Formula; Space group; experiment; Method; Result
MoIr2; Cmcm; -; r2SCAN; "theoretical density 18.35 g/cm³; energy relative to competing phases -11 meV/atom; atomisation energy per atom 6.99 eV per atom; density of states at the Fermi energy 0.54 per eV per atom"
MgBeTe2; I-42d; -; r2SCAN+rVV10; "theoretical density 4.35 g/cm³; energy relative to competing phases 37 meV/atom; atomisation energy per atom 3.37 eV per atom"
YPtSb; F-43m; -; r2SCAN; "theoretical density 9.44 g/cm³; energy relative to competing phases -173 meV/atom; atomisation energy per atom 5.47 eV per atom"
Yb4Os7Ge6; Im-3m; -; r2SCAN; "theoretical density 14.43 g/cm³; energy relative to competing phases 70 meV/atom; atomisation energy per atom 5.53 eV per atom; density of states at the Fermi energy 0.77 per eV per atom"
tetragonal Cs4Ta2Ni3Zn2As7; P-4m2; -; r2SCAN+rVV10; "theoretical density 6.13 g/cm³; energy relative to competing phases 32 meV/atom; atomisation energy per atom 3.82 eV per atom; density of states at the Fermi energy 0.23 per eV per atom"
tetragonal copper iron sulfide (CuFeS2); P-4m2; CuFeS2 (tetragonal, I-42d): density = 4.18 g/cm³; r2SCAN; "theoretical density 4.24 g/cm³; energy relative to competing phases -37 meV/atom; atomisation energy per atom 4.15 eV per atom"
trigonal Ta6BCN; P312; -; r2SCAN; "theoretical density 14.91 g/cm³; energy relative to competing phases 27 meV/atom; atomisation energy per atom 8.13 eV per atom; density of states at the Fermi energy 0.22 per eV per atom"
orthorhombic CuHgPS4; Pna21; -; r2SCAN; "theoretical density 4.70 g/cm³; energy relative to competing phases 30 meV/atom; atomisation energy per atom 3.06 eV per atom"
triclinic Ba4CaLaFe6O16; P1; -; r2SCAN+U; "theoretical density 5.67 g/cm³; energy relative to competing phases 67 meV/atom; density of states at the Fermi energy 0.06 per eV per atom"
rhombohedral rubidium hafnium nitride (RbHf4N5); R-3m; -; PBEsol; "theoretical density 11.09 g/cm³; energy relative to competing phases 21 meV/atom; density of states at the Fermi energy 0.18 per eV per atom"
Ti2AuB3; P-3m1; -; r2SCAN; "theoretical density 8.35 g/cm³; energy relative to competing phases 56 meV/atom; atomisation energy per atom 6.11 eV per atom; density of states at the Fermi energy 0.28 per eV per atom"
orthorhombic cadmium zinc oxide (CdZn2O3); Cmc21; -; r2SCAN; "theoretical density 6.14 g/cm³; energy relative to competing phases 24 meV/atom; atomisation energy per atom 3.55 eV per atom"